First-principles data

crystal  space group  case  functional  remark  electron affinity (EA) [eV]
MgSc<sub>2</sub>SnO<sub>6</sub> (10-10) surface  P-3m1, #164  5.8 Å film  mBEEF  -  3.90
CdSn2O2Br2  -  N substituting for O in a sheet, 10% N  GGA-PBEsol  -  5.50
ZnSnPSb (010) surface  Cc, #9  8.4 Å film  r²SCAN  -  4.39
InSiS<sub>3</sub>  -  neutral Si on the In site in a sheet, 30-atom cell  r²SCAN  doubtful  4.67
scandium(III) telluride (010) surface  C2/c, #15  6.1 Å film  HSE  -  3.61
LiRhSe2  P-3m1  (10-10) surface, 13.0 Å film  HSE  -  4.90
CsAg<sub>3</sub>Se<sub>2</sub> (100) surface  C2/m, #12  15.2 Å film  sX-LDA  -  3.62
Ba2Se3  P-1  (010) surface, 19.6 Å film  PBEsol+D3(BJ)  -  2.12
SrHOBr (11-20) surface  P6<sub>3</sub>mc, #186  4.1 Å film  HSE  -  1.75
manganese carbonate (010) surface  P2/c, #13  14.3 Å film  HSE  not the ground state  2.28
Ga<sub>3</sub>BN<sub>2</sub>P<sub>2</sub> (11-20) surface  P3m1, #156  5.0 Å film  r²SCAN+SOC  -  4.25
TiVO<sub>4</sub> (010) surface  Imm2, #44  7.5 Å film  HSEsol  -  4.42
ytterbium fluoride  -  (010) surface slab, about 10 Å thick, with Br for the outermost F  HSE  doubtful: the result may owe much to the strain of another method's geometry; 4f levels left out  5.44
trirutile zinc tantalate (001) surface  -  9.2 Å film  GGA-PBEsol  -  4.90
ordered In<sub>0.5</sub>Al<sub>0.5</sub>S (010) surface  Ima2, #46  13.5 Å film  HSE  -  3.51
HgZnS2  Pmc21  (010) surface, 13.8 Å film  GGA-PBEsol  -  4.67
zirconium germanate (010) surface  P2<sub>1</sub>/c, #14  9.3 Å film  WC  -  4.67
stibnite antimony trisulfide  -  two-dimensional structure, 1 layer  r²SCAN+D3(BJ)  -  4.05
Mg2C3  C2/m  (010) surface, 9.3 Å film  GGA-PBEsol  -  2.56
wurtzite lithium bromide (10-10) surface  -  3.6 Å film  LDA  -  2.36
H3OBr  -  neutral Br vacancy in a sheet, 35-atom cell  r²SCAN+D3(BJ)-ATM  doubtful  2.82
RbKS  Pnma  (010) surface, 9.9 Å film  N12-SX  -  1.03
InSb<sub>2</sub>Se (100) surface  P-1, #2  8.0 Å film  GGA-PBEsol  -  4.49
orthorhombic perovskite YGaO<sub>3</sub> (100) surface  -  5.5 Å film  r²SCAN+D3(BJ)-ATM  -  2.75